Simulation summary

Compound & Symmetry & System & experimental value & Method & Result \\
\hline
Nb$_{2}$CP & P6$_{3}$/mmc & - & - & PBE+SOC & density of electronic states g(E) within roughly 0.2 eV on either side of the Fermi level 0.325 states/eV per atom \\
AlB2-type ScB$_{2}$ & - & - & - & DFT (PBEsol) & density of electronic states g(E) within roughly 0.2 eV on either side of the Fermi level 0.307 states/eV per atom; mean Fermi velocity ⟨v$_{F}$⟩ 6.070 10⁵ m/s; intraband plasma frequency ω$_{p}$ (isotropic average) 5.686 eV; ω$_{p}$ (basal plane) 5.818 eV; c-axis unscreened plasma energy 5.412 eV; ⟨ρλ⟩ (orientational average) 9.602 10⁻¹⁶ Ω m² \\
TiN & - & lattice fixed to that of TiC & unstrained TiN (Fm-3m): plasma energy 7 eV & DFT (PBE) & density of electronic states g(E) within roughly 0.2 eV on either side of the Fermi level 0.468 states/eV per atom; mean Fermi velocity ⟨v$_{F}$⟩ 6.498 10⁵ m/s; intraband plasma frequency ω$_{p}$ (isotropic average) 7.259 eV; ⟨ρλ⟩ (orientational average) 6.297 10⁻¹⁶ Ω m² \\
Pd & - & - & plasma energy 5.67 eV (from infrared Drude fit, optical) & DFT (PBEsol) & density of electronic states g(E) within roughly 0.2 eV on either side of the Fermi level 2.126 states/eV per atom; mean Fermi velocity ⟨v$_{F}$⟩ 3.001 10⁵ m/s; intraband plasma frequency ω$_{p}$ (isotropic average) 7.468 eV; ⟨ρλ⟩ (orientational average) 4.061 10⁻¹⁶ Ω m² \\